Simulation summary

Q: What does rev-vdW-DF2 give for F adsorbed on Si/Ti-terminated Ti5Si3(0001) (least strongly bound atom of the F adlayer (4.2 nm⁻², 2 per cell), lowest-energy site, other adatoms remaining on the surface)?
A: The height of F above the clean surface's top atoms is 2.02 Å, the distance from F to the nearest Ti is 1.80 Å, the distance from F to the nearest other F of the layer is 2.70 Å and the Bader charge of F is -0.62 e.

Q: What does rev-vdW-DF2 give for the TS geometry for migration of atomic fluorine into the NiSi(111) surface terminated by both Ni and Si (lattice parameters b < a < c, 1.3 F atoms per nm², connecting the favoured on-surface site and the favoured site in the top 2.15 Å) (remark: a whole plane shifted sideways, so it may depend on the slab's size; the saddle leads to a state with a displaced host atom)?
A: The height of F above the clean surface's top atoms is -0.61 Å, the distance from F to the nearest Si is 1.99 Å and the Bader charge of F is -0.91 e.

Q: What does rev-vdW-DF2 give for atomic F on the Si/Ti-terminated C54-TiSi2(131) surface (cell axes ordered a < b < c, 1.4 F/nm², global-minimum site)?
A: The height of F above the clean surface's top atoms is 1.95 Å, the distance from F to the nearest Ti is 1.80 Å and the Bader charge of F is -0.65 e.

Q: What does rev-vdW-DF2 give for the transition state for diffusion of F into the Mo(111) surface (the most weakly bound atom of an adsorbed layer of 5.8 F atoms/nm² (3 per cell), with the others left on the surface, between its most stable site up to 2.15 Å deep and that 2.15 to 4.3 Å deep)?
A: The height of F above the clean surface's top atoms is -3.15 Å, the distance from F to the nearest Mo is 2.00 Å, the distance from F to the nearest other F of the layer is 5.46 Å and the Bader charge of F is -0.82 e.